Calculated properties

Q: What does r2SCAN with semicore states give for an O atom (bonded to 3 In and 2 Zn at 2.05 to 2.33 Å) in a-InZnO (In:Zn = 1:2) (defect-free, quenched sample 1) (remark: such values missed their lab check; a learned potential made the glass)?
A: The electric quadrupole coupling constant C_Q of the O-17 nucleus is -2.44 MHz.

Task: estimate the HSE06-D3(BJ)//r2SCAN+rVV10 result for the reaction MoO2Cl2 → MoO2Cl* + Cl* at a full inhibitor layer of aniline (bound by aniline + OH* → C6H6N* + H2O; 4.3 per nm²) on amorphous InGaZnO4 film surface with an areal OH density of 6.9/nm² (1.16 nm² cell) (remark: not checked against measurements; one patch of a glass that a learned potential made; the slab has a lower form).
Answer: reaction energy with the products still adsorbed, referenced to the separated reactants -0.78 eV

Q: What does RPBE on PBEsol geometries give for Bi on W's site at the 1/2⟨111⟩ 71° mixed dislocation in W in Im-3m (Burgers vector 1/2⟨111⟩, line along ⟨111⟩, glide plane (110), one defect per 8.2 Å of line) (remark: the same calculation in r2SCAN missed its lab check)?
A: The binding energy to the dislocation (positive = attractive) is 2.06 eV.

Q: What does rev-vdW-DF2 give for the band of the Si-H stretch of SiH bonded to three Si (one mode per cell) at the reacting site after the step Si-H* + HfI4 → Si-HfI3* + HI on Si(100)-(2×1)-H phase with all dimers doubly occupied as H–Si–Si–H (1.2 nm² cell) (remark: the product may have lower forms)?
A: The harmonic vibrational frequency is 2102 cm-1.

Q: What does rev-vdW-DF2 give for the Ag_Co defect 2.1 Å beneath the Al/Co-terminated (110) surface of CoAl (remark: run without spin, though it may be magnetic)?
A: The Ag height above the topmost atoms of the clean surface is -2.03 Å, the Ag displacement from the ideal lattice site is 0.11 Å, the distance from the silver atom to its nearest aluminum neighbor is 2.55 Å, the distance from the silver atom to its nearest cobalt neighbor is 2.74 Å, the Bader net atomic charge Q(Ag) is -1.28 e and the maximum atomic displacement d_max in the host is 0.27 Å.

Q: What does r²SCAN give for interstitial F diffusion in AlAs (path: the lowest for long-range travel, charge -1) (remark: not checked against measurements)?
A: The migration energy Em at ΔV/V0 = -1.5% (hydrostatic) is 1.407 eV, the migration energy Em at ΔV/V0 = +1.5% (hydrostatic) is 1.380 eV, the migration energy at -2% biaxial strain in the (001) plane for the most favorable orientation is 1.332 eV, the migration energy at +2% biaxial strain in the (001) plane for the most favorable orientation is 1.209 eV, the minimum hopping barrier among orientations at ε = -1% under uniaxial stress σ ∥ [110] is 1.395 eV and the minimum hopping barrier among orientations at ε = +1% under uniaxial stress σ ∥ [110] is 1.294 eV.

Q: What does PBE0-D3(BJ)/SMD//B3LYP-D4 give for the aqueous cleavage of the Si-O bond of SiF3-OSiH3 (a cluster model of SiO2) by water (helped by NH3) (3 further explicit waters, etchant at 1 mol/L, associative path) (remark: this method missed its lab check; in ωB97M-V/SMD it lies below a neighboring minimum, so is no barrier from that side)?
A: The ΔG(TS2, 2 H transfers) vs. separated reactants at 25 °C is -0.9 kJ mol⁻¹ and the free energy of TS5 (Si-O bond breaking) at 25 °C with respect to the separated reactants is 9.5 kJ mol⁻¹.

Task: estimate the r2SCAN+rVV10 result for initially bare MgO(100), after adsorbing 5.7 HCl per nm² (1.41 nm² cell) (remark: a rebuilt layer, which a real surface needn't reach).
Answer: number of back bonds broken in the simulation cell 10

Q: What does DFT-LDA give for Bi-doped anatase TiO2 with 2 Bi substituting for Ti and 1 oxygen vacancy per 12 formula units (lowest arrangement found, stress-free, space group P1, the ideal anatase cell's axes a ≤ b) (remark: not checked against measurements; the anatase cell is partly reconstructed)?
A: The lattice parameter along the a axis is 3.498 Å, the b-axis length is 3.621 Å, the unit cell parameter c is 11.198 Å, the V/f.u. is 35.31 Å3 and the max. cell-angle deviation from 90° is 5.3 °.

Q: What does CCSD(T)//ωB97X-D3(BJ) give for dissociative electron capture by gaseous SiFBr2I to give SiBr2I⁻ and atomic fluorine (remark: not checked against measurements)?
A: The 0 K thermochemical threshold energy is 3.18 eV.

Q: What does ωB97M-V//ωB97X-D3(BJ) give for the gas-phase dissociation MoCpH⁻ → MoH + Cp⁻ (remark: not checked against measurements)?
A: The energy change on dissociation at 0 K is 2.19 eV.

Task: estimate the ωB97M-V/SMD//B3LYP-D4 result for the aqueous cleavage of the Si-N bond of Si(OH)-NH at a corner of the cage Si4(NH)6, whose other corners bear H (a cluster model of silicon nitride) by acid hydrolysis with H3O⁺ (3 further explicit waters, etchant at 1 mol/L, associative path) (remark: this method missed its lab check).
Answer: electronic complexation energy (reactant complex minus separated reactants) -92.2 kJ mol⁻¹, ΔE‡_el (separated reactants → TS1, Si-O bond formation) -75.3 kJ mol⁻¹, electronic energy of the intermediate (IM, adduct) relative to the separated-reactant asymptote -87.8 kJ mol⁻¹, ΔE(TS2, Si–N cleavage + H transfer) vs. separated reactants -79.1 kJ mol⁻¹ and electronic energy change from the isolated reactants to the product complex -185.7 kJ mol⁻¹

Task: estimate the r2SCAN+rVV10 result for SiH3(NiPr2) on Ge(100)-(2×1) with each dimer atom capped by a single H (coverage 0.78 per nm², intact) (remark: not checked against measurements).
Answer: Ead (negative values indicate attraction to the surface) -0.48 eV

Q: What does r2SCAN-D4//ωB97X-D3(BJ) give for the gas-phase ion-pair formation e⁻ + MgCp → Mg⁺ + Cp⁻ + e⁻ (remark: not checked against measurements)?
A: The 0 K thermochemical threshold energy is 7.82 eV.

Task: estimate the BEEF-vdW on rescaled rev-vdW-DF2 geometries result for a substitutional nickel impurity on a host site 4.0 Å below the stepped (321) face of molybdenum (remark: the same calculation in rev-vdW-DF2 missed its lab check on pure metals).
Answer: substitutional incorporation energy of Ni from its ferromagnetic elemental solid, with the displaced Mo placed in solid Mo 0.82 eV

Q: What does rev-vdW-DF2 + harmonic transition-state theory give for outward diffusion of O at the Ru(0001) surface (1.7 O atoms/nm², from its most stable site up to 2.15 Å deep to that on the surface)?
A: The log₁₀[k(200 °C)/s⁻¹] is 8.5, the log₁₀[k(300 °C)/s⁻¹] is 9.4 and the log₁₀[k(400 °C)/s⁻¹] is 9.9.

Q: What does ωB97M(2)//PBE0-D3(BJ) give for gaseous Sb(NMe2) (remark: a ground state's spin is unsure)?
A: The E(BS singlet) − E(triplet) is 7.3 kJ mol⁻¹.

Q: What does DD-r2SCAN give for the vacancy-vacancy pair (V_O–V_O) in zircon-type HfSiO4 (in its lowest form at each charge) (remark: not checked against measurements)?
A: The relaxation volume for q = +4, EF at the VBM is 5.1 Å3, the relaxation volume for q = +4, EF at the CBM is 20.6 Å3, the slope of defect formation energy vs. (001) biaxial tensile strain, charge state +4, Fermi level at VBM is -120 meV/% and the strain sensitivity of the charged-state formation energy at the VBM, q = +4, uniaxial tensile stress along [100], signed per unit tensile strain is -57 meV/%.

Q: What does GGA-PBEsol give for the band of the bend of SiH bonded to two Cl and Si (the lower in wavenumber of 2 such; one mode per cell) at the reacting site after the step SiH2Cl2(g) → SiHCl2* + H* (at the two atoms of one dimer (bare Si and bare Si)) on clean Si0.75Ge0.25(001)-2×1 (2.4 nm² cell) (remark: not checked against measurements; the product may have lower forms)?
A: The infrared band strength per cell for out-of-plane polarisation is 66 km/mol.

Q: What does detailed balance with unit sticking on r2SCAN+rVV10//rev-vdW-DF2 give for ZnCl2 adsorbed on Co(0001) (remark: the same calculation in rev-vdW-DF2 missed its lab check on binding energies; some starts fell apart, so it may be short-lived)?
A: The log10(kd/s⁻¹) for desorption at 200 °C is -3.3, the log10(kd/s⁻¹) for desorption at 300 °C is -0.2 and the log10(kd/s⁻¹) for desorption at 400 °C is 2.0.

Task: estimate the GGA-PBEsol result for polar orthorhombic (Pca21) HfO2 ((111) film at -1% biaxial strain, uniform polarization reversal with the polar and spacer layers swapping roles) (remark: not checked against measurements; another path to the same state is lower).
Answer: ΔEsw (switching barrier) 84.5 meV per formula unit

Q: What does HSE06 on r2SCAN geometries give for an O atom (bonded to 2 In, 1 Ga and 1 Zn at 1.86 to 2.45 Å) in amorphous phase of In-Ga-Zn-O with 2:1:1 cation stoichiometry (defect-free, quenched sample 6) (remark: such values missed their lab check; a learned potential made the glass; the sign means little, as η is near 1)?
A: The electric quadrupole coupling constant C_Q of the O-17 nucleus is -3.26 MHz.

Task: estimate the LAK on r2SCAN geometries result for an O atom (bonded to 1 Ga and 3 Zn; 2.85 Å from the defect) at interstitial H (charge -1; as a hydroxyl; nearest metals Zn at 2.2 Å, Ga at 2.3 Å, Zn at 2.5 Å, Zn at 2.6 Å and Zn at 2.7 Å) in a-GaZnO (Ga:Zn = 1:5) (remark: such values missed their lab check; a learned potential made the glass; metals trap two of the electrons, and in HSE06 such forms are almost never as stable as charge +1; includes a lasting rearrangement of the glass; the sign means little, as η is near 1).
Answer: electric quadrupole coupling constant C_Q of the O-17 nucleus 2.68 MHz

Task: estimate the r²SCAN result for fcc Rh Σ11 (113)[1-10] symmetric tilt grain boundary containing C solute (most stable site, one solute atom per 0.84 nm²).
Answer: nearest Rh neighbour distance from the C solute 2.06 Å, q_Bader of the C solute -0.59 e and Voronoi atomic volume of segregated C 8.6 Å3